Calculations on the (213̄1) surface plane of YCo₃Ni₂ intermetallic [P6/mmm, no. 191] with r²SCAN yield a workfunction of 3.94 eV.
Calculations on the (0001) surface of Ti2Mn3Si [P63/mmc] with r²SCAN yield a workfunction of 3.94 eV.
Calculations on the (210) surface of TaCoB2 [Pnma] (no spin) with r²SCAN yield a workfunction of 4.75 eV.
With r²SCAN, we obtain for the (210) surface of TiBe [Pm-3m] a workfunction of 3.92 eV.
Calculations on the (310) surface of Zr4Ir [I4/m] with r²SCAN yield a workfunction of 4.06 eV.
Calculations on the (101) surface plane of MgZr₃Zn₄ intermetallic [I4/mmm, no. 139] with r²SCAN yield a workfunction of 3.87 eV.
Calculations on the (101̄0) surface plane of GdHg₃ intermetallic [P6₃/mmc, no. 194] with r²SCAN yield a workfunction of 3.89 eV.
With r²SCAN, we obtain for the (101̄4) surface plane of MgTi₄Co₅ intermetallic [R3̄m, no. 166] a workfunction of 3.62 eV.